{"compound": "α-cristobalite SiO2(101) with 4.9 single silanols per nm²", "system": "band of the bend of OH bonded to Si (mixed with the Si-O stretch of OH bonded to Si; motion of the slab's own bonds; the higher in wavenumber of 2 such; 2 modes per cell) at the reacting site after the step Y-O-H* + HfCl4 → Y-O-HfCl3* + HCl (earlier: YCp3 binds at O-H and loses Cp as CpH, then H2O replaces the grafted group's Cp with OH, releasing CpH (twice)), 1.6 nm² cell", "method": "GGA-PBEsol", "remark": "not checked against measurements; another conformer than in r2SCAN+rVV10; one OH had gained or lost an atom beforehand, which the equation doesn't show; the product may have lower forms; rough, from few k-points", "total in-plane IR intensity per cell (both components added) [km/mol]": 100}
{"compound": "otherwise H-terminated Si(110)", "system": "band of the Si-H stretch of SiH bonded to three Si (mixed with the As-H stretch of AsH2 bonded to Si; 3 modes per cell) at the reacting site after the step AsH3(g) → AsH2* + H* (at two bonded surface atoms (bare Si and bare Si)), 1.3 nm² per periodic cell", "method": "GGA-PBEsol", "remark": "not checked against measurements; the product may have lower forms; rough, from few k-points", "total in-plane IR intensity per cell (both components added) [km/mol]": 150}
{"compound": "bare Ru(0001)", "system": "band of the skeletal bend at N bonded to two C and two Ru (mixed with the skeletal bend at Ru bonded to N and 9 Ru; the 3rd highest in wavenumber of 3 such; one mode per cell) at the reacting site before the step NMe2* → NMe* + CH3* (earlier: NMe2 is adsorbed alone), 1.0 nm² cell", "method": "r2SCAN+rVV10", "remark": "not checked against measurements", "IIR per cell (E ⊥ surface) [km/mol]": 0.2}
{"compound": "hydroxylated alpha-Al2O3 (0001) carrying 15.3 × 10¹⁴ bridging OH/cm²", "system": "band of the O-H stretch of hydrogen-bonded OH bonded to two Al (the higher in wavenumber of 2 such; one mode per cell) at the reacting site after the step O-SiMe3* + AlMe3 → O-AlMe2* + SiMe4 (earlier: SiMe3(NMe2) binds at O-H and loses NMe2 as HNMe2), 1.4 nm² per periodic cell", "method": "GGA-PBEsol", "remark": "not checked against measurements; the product may have lower forms; rough, from few k-points", "total in-plane IR intensity per cell (both components added) [km/mol]": 28}
{"compound": "InGaZnO4 (amorphous, surface OH: 6.9 nm⁻²)", "system": "band of the rock of CH2 bonded to C and N (mixed with the rock of CH3 bonded to C; the lower in wavenumber of 2 such; 2 modes per cell) at the reacting site before the step O-H* + O-SiH2(NEt2)* → (O)2SiH2* + HNEt2 (earlier: SiH2(NEt2)2 binds at O-H and loses NEt2 as HNEt2), 1.2 nm² per periodic cell", "method": "GGA-PBEsol", "remark": "not checked against measurements; one small patch, and a learned potential made the glass; rough, from few k-points", "total in-plane IR intensity per cell (both components added) [km/mol]": 12}
{"compound": "β-Si3N4(0001) covered with NH2 (6.0 nm⁻²) and NH (6.0 nm⁻²)", "system": "band of the Si-N stretch of NH2 bonded to Hf and Si (4 modes per cell) at the reacting site after the step N-HfCl3* + NH3 → N-HfCl2(NH2)* + HCl (earlier: HfCl4 binds at N-H and loses Cl as HCl), 1.5 nm² per periodic cell", "method": "GGA-PBEsol", "remark": "not checked against measurements; the product may have lower forms; less sure, as it couples to atoms that were held; rough, from few k-points", "total in-plane IR intensity per cell (both components added) [km/mol]": 680}
{"compound": "hydroxylated monoclinic HfO2(001), with 7.6 bridging OH per nm²", "system": "band of the Hf-Cl stretch of Cl bonded to Hf (the higher in wavenumber of 2 such; one mode per cell) at the reacting site before the step O-H* + O-HfCl3* → (O)2HfCl2* + HCl (earlier: HfCl4 binds at O-H and loses Cl as HCl; one surface proton had also moved), 1.1 nm² cell", "method": "r2SCAN+rVV10", "remark": "not checked against measurements", "IIR per cell (E ⊥ surface) [km/mol]": 31}
{"compound": "Si0.5Ge0.5(100)-(2×1), with one H on each dimer atom", "system": "band of the symmetric C-H stretch of CH3 bonded to C (3 modes per cell) at the reacting site after the step Si-H* + Hf(NEtMe)4 → Si-Hf(NEtMe)3* + HNEtMe, 1.2 nm² cell", "method": "GGA-PBEsol", "remark": "not checked against measurements; one random arrangement of the alloy; the product may have lower forms", "IIR per cell (E ⊥ surface) [km/mol]": 10}
{"compound": "clean (111) surface of aluminum", "system": "band of the C-H stretch of CH bonded to two C (4 modes per cell) at the reacting site after the step RuCp2 → Ru(C5H5)* + C5H5*, 1.1 nm² per periodic cell", "method": "r2SCAN+rVV10", "remark": "not checked against measurements; the product may have lower forms", "IIR per cell (E ⊥ surface) [km/mol]": 0.6}
{"compound": "p(2×2) asymmetric-dimer phase of bare Ge(100)", "system": "band of the C-C stretch of CH3 bonded to C (mixed with the rock of CH3 bonded to N; the highest in wavenumber of 3 such; one mode per cell) at the reacting site after the step Hf(NEtMe)4 → Hf(NEtMe)3* + NEtMe*, 1.3 nm² per periodic cell", "method": "r2SCAN+rVV10", "remark": "not checked against measurements; the product may have lower forms", "IIR per cell (E ⊥ surface) [km/mol]": 0.3}
{"compound": "hydroxylated (0001) surface of hexagonal La2O3 with 10.0 OH groups per square nanometer", "system": "band of the bend of OH bonded to three La (mixed with the bend of OH bonded to Hf and two La; the 3rd highest in wavenumber of 4 such; 6 modes per cell) at the reacting site before the step O-H* + O-HfCl3* → (O)2HfCl2* + HCl (earlier: HfCl4 binds at O-H and loses Cl as HCl), 1.2 nm² per periodic cell", "method": "GGA-PBEsol", "remark": "not checked against measurements; one of several forms of this termination; rough, from few k-points", "total in-plane IR intensity per cell (both components added) [km/mol]": 830}
{"compound": "ZB ZnS(110) at a coverage of 1 H2S per top-layer Zn (2/3 as H2S*, 1/3 as SH* + H*)", "system": "band of the less bonded S-H stretch of hydrogen-bonded SH2 bonded to Zn (the lower in wavenumber of 2 such; one mode per cell) at the reacting site after the step S-H* + SiMe3(NMe2) → S-SiMe3* + HNMe2, 1.2 nm² per periodic cell", "method": "r2SCAN+rVV10", "remark": "not checked against measurements; the product may have lower forms", "IIR per cell (E ⊥ surface) [km/mol]": 23}
{"compound": "bare Mo(110)", "system": "band of the antisymmetric Mo-N stretch of N bonded to two C and two Mo (mixed with the skeletal bend at N bonded to two C and two Mo; one mode per cell) at the reacting site before the step NMe2* + H* → HNMe2 (earlier: HNMe2 dissociates at a bond to H), 1.1 nm² cell", "method": "GGA-PBEsol", "remark": "not checked against measurements", "IIR per cell (E ⊥ surface) [km/mol]": 0.0}